- ordered Ge0.5Si0.5O2 (C2221), (010) biaxial strain, ε = +0.5%: PBEsol lowest zone-center optical phonon frequency (negative if imaginary) 57.48 cm^-1
- ordered In0.75Ga0.25P (P-43m), -1.2% strain applied along the [110] axis: PBEsol lowest zone-center optical phonon frequency (negative if imaginary) 63.96 cm^-1
- ordered Ge0.75Si0.25 (C2/m), (001) biaxial strain, ε = -1%: PET-MAD-S 1.6 (machine-learned potential) lowest zone-center optical phonon frequency (negative if imaginary) 67.06 cm^-1
- ordered Ba0.5Sr0.5TiO3 (Amm2), (001) biaxial strain, ε = -2.4%: r2SCAN lowest zone-center optical phonon frequency (negative if imaginary) 106.4 cm^-1
- C5Si4Ti (I-4m2): PBE lowest zone-center optical phonon frequency (negative if imaginary) 153.4 cm^-1
- AlB6N4Sb3 (Cm): PET-MAD-S 1.6 (machine-learned potential) lowest zone-center optical phonon frequency (negative if imaginary) -77.75 cm^-1
- IrPdSc (Imma): MACE-MPA-0 (machine-learned potential) lowest zone-center optical phonon frequency (negative if imaginary) -44.54 cm^-1
- AsMgNa (P4/nmm), (001) biaxial strain, ε = -2.25%: PBEsol lowest zone-center optical phonon frequency (negative if imaginary) 98.08 cm^-1
- polar orthorhombic O2Zr: PBEsol lowest zone-center optical phonon frequency (negative if imaginary) 124.4 cm^-1
- InTe (Fm-3m), (001) biaxial strain, ε = -2.4%: PET-OMat-S (machine-learned potential) lowest zone-center optical phonon frequency (negative if imaginary) 20.44 cm^-1
- CGe2Si (P-6m2), at p = 1 GPa: r2SCAN+D3(BJ) lowest zone-center optical phonon frequency (negative if imaginary) -194.7 cm^-1
- ordered Sn0.5Ge0.5O2 (I41md), (001) biaxial strain, ε = -1.5%: PBEsol lowest zone-center optical phonon frequency (negative if imaginary) 108.0 cm^-1
- ordered Mg0.4Zn0.6S0.8Se0.2 (R3m): r2SCAN lowest zone-center optical phonon frequency (negative if imaginary) 40.24 cm^-1
- AlBN2 (P3m1), (0001) biaxial strain, ε = +2%: PBEsol lowest zone-center optical phonon frequency (negative if imaginary) 301.4 cm^-1, average electronic part of the relative permittivity 4.953
- WC-type MoN (P-6m2), (0001) biaxial strain, ε = +0.8%: PBEsol lowest zone-center optical phonon frequency (negative if imaginary) 494.7 cm^-1
- Cd5Th3 (Cmcm): PBEsol lowest zone-center optical phonon frequency (negative if imaginary) 16.17 cm^-1